Computed values

DFT (PBEsol) run on α-cristobalite SiO₂(101) slab bearing 4.9 single silanols (≡Si-OH) per square nanometer of surface, band of the Si-O stretch of O bonded to Hf and Si (mixed with the Hf-O stretch of O bonded to Hf and Si; one mode per cell) at the reacting site before the step O-HfBr3* + H → O-HfBr2* + HBr (earlier: HfBr4 binds at O-H and loses Br as HBr), slab model with a cell area of 1.6 nm² (remark: not checked against measurements; rough, from few k-points) finished: infrared intensity per cell, sum of the two in-plane polarizations = 280 km/mol
DFT (PBEsol) run on InP(110), clean surface, band of the In-O stretch of O bonded to In and Mo (one mode per cell) at the reacting site after the step MoO2Cl2 → MoO2Cl* + Cl*, slab model with a cell area of 1.5 nm² (remark: not checked against measurements; the product may have lower forms; rough, from few k-points) finished: infrared intensity per cell, sum of the two in-plane polarizations = 24 km/mol
r2SCAN+rVV10 run on zinc-blende ZnS(110) slab bearing two intact H₂S, one SH and one H for every three surface Zn atoms, band of the S-H stretch of SH bonded to Zn (one mode per cell) at the reacting site before the step S-H* + MoO2Cl2 → S-MoO2Cl* + HCl, slab model with a cell area of 1.2 nm² (remark: not checked against measurements) finished: infrared intensity per cell for polarization perpendicular to the surface = 0.0 km/mol
DFT (PBEsol) run on adsorbate-free Ru(0001), band of the Si-H stretch of SiH bonded to three Ru (one mode per cell) at the reacting site before the step Cl* + SiH3* → SiH3Cl (earlier: SiH3Cl dissociates at its bond to Cl), slab model with a cell area of 1.0 nm² (remark: not checked against measurements) finished: infrared intensity per cell for polarization perpendicular to the surface = 22 km/mol